DFT results

| Crystal | Symmetry | Theory | Result |
|---|---|---|---|
| Mn3OF8 | Cc | r2SCAN+U shifted to the HSE06 gap | calculated absorption onset relative to the band gap 0.10 eV; direct-transition absorption onset at α = 10 × 10⁴ cm⁻¹ 2.67 eV; optical absorption coefficient for vertical transitions at a wavelength of 589 nm 0.00 per μm; ideal solar cell efficiency η (thickness L = 0.5 μm, direct absorption) 11.1 % |
| monoclinic GaInZn2O5 | Cm | r2SCAN shifted to the HSE06 gap | calculated absorption onset relative to the band gap 0.56 eV; direct-transition absorption onset at α = 10 × 10⁴ cm⁻¹ 4.43 eV; optical absorption coefficient for vertical transitions at a wavelength of 589 nm 0.00 per μm; ideal solar cell efficiency η (thickness L = 0.5 μm, direct absorption) 7.6 % |
| tetragonal GeS | P4/nmm | r2SCAN+rVV10 shifted to the HSE06 gap | calculated absorption onset relative to the band gap 0.02 eV; direct-transition absorption onset at α = 10 × 10⁴ cm⁻¹ 1.56 eV; optical absorption coefficient for vertical transitions at a wavelength of 589 nm 60 per μm; ideal solar cell efficiency η (thickness L = 0.5 μm, direct absorption) 32.2 % |
| CsCoScTe3 | Cmcm | r2SCAN+rVV10 shifted to the HSE06 gap | calculated absorption onset relative to the band gap 0.08 eV; direct-transition absorption onset at α = 10 × 10⁴ cm⁻¹ 2.02 eV |
| Rb3Pb2PuS6 | C2/m | r2SCAN+rVV10 shifted to the HSE06 gap | calculated absorption onset relative to the band gap 0.20 eV; direct-transition absorption onset at α = 10 × 10⁴ cm⁻¹ 1.59 eV; optical absorption coefficient for vertical transitions at a wavelength of 589 nm 10 per μm; ideal solar cell efficiency η (thickness L = 0.5 μm, direct absorption) 15.9 % |
| TlNi(CO3)2 | R-3 | r2SCAN+U shifted to the HSE06 gap | calculated absorption onset relative to the band gap 0.23 eV; direct-transition absorption onset at α = 10 × 10⁴ cm⁻¹ 1.17 eV; optical absorption coefficient for vertical transitions at a wavelength of 589 nm 0.00 per μm; ideal solar cell efficiency η (thickness L = 0.5 μm, direct absorption) 15.4 % |
| monoclinic Mn2TeS6 | C2/m | r2SCAN+rVV10 shifted to the HSE06 gap | calculated absorption onset relative to the band gap 0.41 eV; direct-transition absorption onset at α = 10 × 10⁴ cm⁻¹ 1.27 eV; optical absorption coefficient for vertical transitions at a wavelength of 589 nm 35 per μm; ideal solar cell efficiency η (thickness L = 0.5 μm, direct absorption) 2.1 % |
| triclinic Mn7P6O24 | P-1 | r2SCAN+U shifted to the HSE06 gap | calculated absorption onset relative to the band gap 0.24 eV; direct-transition absorption onset at α = 10 × 10⁴ cm⁻¹ 2.92 eV; optical absorption coefficient for vertical transitions at a wavelength of 589 nm 2.6 per μm; ideal solar cell efficiency η (thickness L = 0.5 μm, direct absorption) 18.6 % |
| Pb2VCl6 | R-3 | r2SCAN+U+rVV10 shifted to the HSE06 gap | calculated absorption onset relative to the band gap 0.54 eV; direct-transition absorption onset at α = 10 × 10⁴ cm⁻¹ 5.17 eV; optical absorption coefficient for vertical transitions at a wavelength of 589 nm 0.00 per μm; ideal solar cell efficiency η (thickness L = 0.5 μm, direct absorption) 5.0 % |
| triclinic AuZnAg2F6 | P-1 | r2SCAN shifted to the HSE06 gap | calculated absorption onset relative to the band gap 0.22 eV; direct-transition absorption onset at α = 10 × 10⁴ cm⁻¹ 2.51 eV; optical absorption coefficient for vertical transitions at a wavelength of 589 nm 0.00 per μm; ideal solar cell efficiency η (thickness L = 0.5 μm, direct absorption) 12.5 % |
| monoclinic RbC3O3 | C2/m | r2SCAN shifted to the HSE06 gap | calculated absorption onset relative to the band gap 0.00 eV; direct-transition absorption onset at α = 10 × 10⁴ cm⁻¹ 1.63 eV; ideal solar cell efficiency η (thickness L = 0.5 μm, direct absorption) 30.4 % |
| tetragonal Ga2InAg3Se6 | I-4 | r2SCAN+rVV10 shifted to the HSE06 gap | calculated absorption onset relative to the band gap 0.13 eV; direct-transition absorption onset at α = 10 × 10⁴ cm⁻¹ 2.60 eV; optical absorption coefficient for vertical transitions at a wavelength of 589 nm 6.1 per μm; ideal solar cell efficiency η (thickness L = 0.5 μm, direct absorption) 29.6 % |
| trigonal RhCdIO6 | P-31c | r2SCAN shifted to the HSE06 gap | calculated absorption onset relative to the band gap 0.57 eV; direct-transition absorption onset at α = 10 × 10⁴ cm⁻¹ 3.36 eV; optical absorption coefficient for vertical transitions at a wavelength of 589 nm 0.00 per μm; ideal solar cell efficiency η (thickness L = 0.5 μm, direct absorption) 5.3 % |
| hexagonal AlSr3Na3As4 | P6_3mc | r2SCAN+rVV10 shifted to the HSE06 gap | calculated absorption onset relative to the band gap 0.22 eV; direct-transition absorption onset at α = 10 × 10⁴ cm⁻¹ 2.67 eV; optical absorption coefficient for vertical transitions at a wavelength of 589 nm 2.6 per μm; ideal solar cell efficiency η (thickness L = 0.5 μm, direct absorption) 26.3 % |
| triclinic FeS6F2 | P-1 | r2SCAN+rVV10 shifted to the HSE06 gap | calculated absorption onset relative to the band gap 0.09 eV; direct-transition absorption onset at α = 10 × 10⁴ cm⁻¹ 3.20 eV; optical absorption coefficient for vertical transitions at a wavelength of 589 nm 0.00 per μm; ideal solar cell efficiency η (thickness L = 0.5 μm, direct absorption) 12.4 % |
| monoclinic Ag2YAsSe4 | P2/m | r2SCAN shifted to the HSE06 gap | calculated absorption onset relative to the band gap 0.72 eV; direct-transition absorption onset at α = 10 × 10⁴ cm⁻¹ 1.85 eV; optical absorption coefficient for vertical transitions at a wavelength of 589 nm 33 per μm; ideal solar cell efficiency η (thickness L = 0.5 μm, direct absorption) 4.1 % |
| monoclinic BaAsS2 | P2_1/c | r2SCAN+rVV10 shifted to the HSE06 gap | calculated absorption onset relative to the band gap 0.10 eV; direct-transition absorption onset at α = 10 × 10⁴ cm⁻¹ 2.61 eV; optical absorption coefficient for vertical transitions at a wavelength of 589 nm 1.3 per μm; ideal solar cell efficiency η (thickness L = 0.5 μm, direct absorption) 19.4 % |
| monoclinic ScNiLa2O6 | P2_1/c | r2SCAN+U shifted to the HSE06 gap | calculated absorption onset relative to the band gap 0.27 eV; direct-transition absorption onset at α = 10 × 10⁴ cm⁻¹ 3.30 eV; optical absorption coefficient for vertical transitions at a wavelength of 589 nm 0.00 per μm; ideal solar cell efficiency η (thickness L = 0.5 μm, direct absorption) 8.5 % |
| Rb3Th2NpN6 | C2/m | r2SCAN shifted to the HSE06 gap + spin-orbit coupling | calculated absorption onset relative to the band gap 0.01 eV; direct-transition absorption onset at α = 10 × 10⁴ cm⁻¹ 2.88 eV; optical absorption coefficient for vertical transitions at a wavelength of 589 nm 3.8 per μm; ideal solar cell efficiency η (thickness L = 0.5 μm, direct absorption) 22.5 % |
| rhombohedral PbNa3F6 | R3 | r2SCAN shifted to the HSE06 gap | calculated absorption onset relative to the band gap 0.29 eV; direct-transition absorption onset at α = 10 × 10⁴ cm⁻¹ 1.57 eV; optical absorption coefficient for vertical transitions at a wavelength of 589 nm 0.00 per μm; ideal solar cell efficiency η (thickness L = 0.5 μm, direct absorption) 6.1 % |
| CsNaZn2P2 | P-3m1 | r2SCAN shifted to the HSE06 gap | calculated absorption onset relative to the band gap 0.39 eV; direct-transition absorption onset at α = 10 × 10⁴ cm⁻¹ 2.55 eV; optical absorption coefficient for vertical transitions at a wavelength of 589 nm 5.9 per μm; ideal solar cell efficiency η (thickness L = 0.5 μm, direct absorption) 20.7 % |
| Ca3Fe3N5 | P-1 | r2SCAN shifted to the HSE06 gap | calculated absorption onset relative to the band gap 0.02 eV; direct-transition absorption onset at α = 10 × 10⁴ cm⁻¹ 2.46 eV; optical absorption coefficient for vertical transitions at a wavelength of 589 nm 0.00 per μm; ideal solar cell efficiency η (thickness L = 0.5 μm, direct absorption) 19.1 % |
| chalcopyrite Ga2SbAs | - | r2SCAN+rVV10 shifted to the HSE06 gap | calculated absorption onset relative to the band gap 0.10 eV; direct-transition absorption onset at α = 10 × 10⁴ cm⁻¹ 2.27 eV; optical absorption coefficient for vertical transitions at a wavelength of 589 nm 6.4 per μm; ideal solar cell efficiency η (thickness L = 0.5 μm, direct absorption) 28.8 % |
| orthorhombic MgEuK2Sb2 | Pmc2_1 | r2SCAN+rVV10 shifted to the HSE06 gap | calculated absorption onset relative to the band gap 0.01 eV; direct-transition absorption onset at α = 10 × 10⁴ cm⁻¹ 1.88 eV; optical absorption coefficient for vertical transitions at a wavelength of 589 nm 6.0 per μm; ideal solar cell efficiency η (thickness L = 0.5 μm, direct absorption) 30.9 % |
| rhombohedral U3CeRb4Te8 | R-3m | r2SCAN+rVV10 shifted to the HSE06 gap | calculated absorption onset relative to the band gap 0.01 eV; direct-transition absorption onset at α = 10 × 10⁴ cm⁻¹ 1.32 eV; optical absorption coefficient for vertical transitions at a wavelength of 589 nm 7.9 per μm; ideal solar cell efficiency η (thickness L = 0.5 μm, direct absorption) 30.1 % |
| hexagonal WTe2 | P-6m2 | r2SCAN shifted to the HSE06 gap + spin-orbit coupling | calculated absorption onset relative to the band gap 0.08 eV; direct-transition absorption onset at α = 10 × 10⁴ cm⁻¹ 1.73 eV; optical absorption coefficient for vertical transitions at a wavelength of 589 nm 22 per μm; ideal solar cell efficiency η (thickness L = 0.5 μm, direct absorption) 30.0 % |
| trigonal V2Li2SeS3 | P3m1 | r2SCAN shifted to the HSE06 gap | calculated absorption onset relative to the band gap 0.87 eV; direct-transition absorption onset at α = 10 × 10⁴ cm⁻¹ 1.80 eV |
| orthorhombic TaCu2RbSe4 | Ama2 | r2SCAN+rVV10 shifted to the HSE06 gap | calculated absorption onset relative to the band gap 0.20 eV; direct-transition absorption onset at α = 10 × 10⁴ cm⁻¹ 3.11 eV; optical absorption coefficient for vertical transitions at a wavelength of 589 nm 0.00 per μm; ideal solar cell efficiency η (thickness L = 0.5 μm, direct absorption) 7.2 % |
| triclinic C16H8F3NS3 | P-1 | r2SCAN+rVV10 shifted to the HSE06 gap | calculated absorption onset relative to the band gap 0.21 eV; direct-transition absorption onset at α = 10 × 10⁴ cm⁻¹ 3.25 eV; optical absorption coefficient for vertical transitions at a wavelength of 589 nm 0.00 per μm; ideal solar cell efficiency η (thickness L = 0.5 μm, direct absorption) 8.3 % |
| BiCrTiO6 | P42nm | r2SCAN+U shifted to the HSE06 gap | calculated absorption onset relative to the band gap 0.31 eV; direct-transition absorption onset at α = 10 × 10⁴ cm⁻¹ 3.22 eV; optical absorption coefficient for vertical transitions at a wavelength of 589 nm 0.17 per μm; ideal solar cell efficiency η (thickness L = 0.5 μm, direct absorption) 15.3 % |
| monoclinic CrY2N4 | P2_1/m | r2SCAN shifted to the HSE06 gap | calculated absorption onset relative to the band gap 0.57 eV; direct-transition absorption onset at α = 10 × 10⁴ cm⁻¹ 3.06 eV; optical absorption coefficient for vertical transitions at a wavelength of 589 nm 0.00 per μm; ideal solar cell efficiency η (thickness L = 0.5 μm, direct absorption) 7.7 % |
| orthorhombic MgCu2O4 | Cmcm | r2SCAN shifted to the HSE06 gap | calculated absorption onset relative to the band gap 0.23 eV; direct-transition absorption onset at α = 10 × 10⁴ cm⁻¹ 2.09 eV; optical absorption coefficient for vertical transitions at a wavelength of 589 nm 13 per μm; ideal solar cell efficiency η (thickness L = 0.5 μm, direct absorption) 20.2 % |